Calculated properties

Task: estimate the GGA-PBEsol result for Sr₂ZrTiO₆ [Pm].
Answer: atomic volume 17.2 Å³ per atom

Q: What does GGA-PBEsol give for Au₅SiSb [P4/mmm]?
A: The intrinsic resistivity at 300 K is 20.0 μΩ-cm.